crystal	space group	system	method	remark	result
rhombohedral ordered CrTa0.5Nb0.5C2(11-20) surface	R-3m	film thickness 6.1 Å	DFT (PBEsol)	-	electronic density of states near the Fermi level (within about 0.2 eV) 0.710 states/eV per atom; near-EF spin polarization -4.05 %; largest on-site spin moment 0.620 Bohr magnetons
orthorhombic NbAu2	Cmcm	-	HSE06 hybrid DFT	-	electronic density of states near the Fermi level (within about 0.2 eV) 0.350 states/eV per atom
orthorhombic GdPd2Si(100) surface	Pnma	film thickness 3.7 Å	HSE06 hybrid DFT	-	electronic density of states near the Fermi level (within about 0.2 eV) 0.490 states/eV per atom; near-EF spin polarization 31.74 %; largest on-site spin moment 7.128 Bohr magnetons
SrAg2GaS4	-	(100) slab, thickness t ≈ 10 Å (ordered-cell indices)	mBEEF	-	electronic density of states near the Fermi level (within about 0.2 eV) 0.391 states/eV per atom
Ag4Zn5	-	(100) slab, ~8 Å thick ({110} of the parent cubic lattice)	HSE06 hybrid DFT	-	electronic density of states near the Fermi level (within about 0.2 eV) 0.286 states/eV per atom
monoclinic CoGe2(100) surface	C2/m	film thickness 14.4 Å	r2SCAN meta-GGA	-	electronic density of states near the Fermi level (within about 0.2 eV) 0.464 states/eV per atom
tetragonal Pu2Ni2Sn	P4/mbm	-	DFT (PBEsol)	not the ground state	electronic density of states near the Fermi level (within about 0.2 eV) 3.093 states/eV per atom; near-EF spin polarization 83.21 %; largest on-site spin moment 4.632 Bohr magnetons
FeCoPtNi	I-4m2	(100) surface, 5.5 Å film	HSE06 hybrid DFT	doubtful: the cells may be in different spin or electronic states, so their differences needn't come from the stated change	electronic density of states near the Fermi level (within about 0.2 eV) 0.272 states/eV per atom; near-EF spin polarization -0.51 %
Ti3Au4Al	I4/mmm	(100) surface, 4.4 Å film	r2SCAN meta-GGA	-	electronic density of states near the Fermi level (within about 0.2 eV) 0.724 states/eV per atom; near-EF spin polarization 24.51 %; largest on-site spin moment 1.118 Bohr magnetons
monoclinic NbPtS2Se2	Pm	two-dimensional structure, 1L	rVV10	-	electronic density of states near the Fermi level (within about 0.2 eV) 0.670 states/eV per atom
tetragonal RhCo2Ni(100) surface	I4/mmm	film thickness 7.1 Å	r2SCAN meta-GGA	-	electronic density of states near the Fermi level (within about 0.2 eV) 0.887 states/eV per atom; near-EF spin polarization -66.49 %; largest on-site spin moment 2.168 Bohr magnetons
Ti5In4	-	(110) slab, film thickness ~7 Å	HSE06 hybrid DFT	-	electronic density of states near the Fermi level (within about 0.2 eV) 0.685 states/eV per atom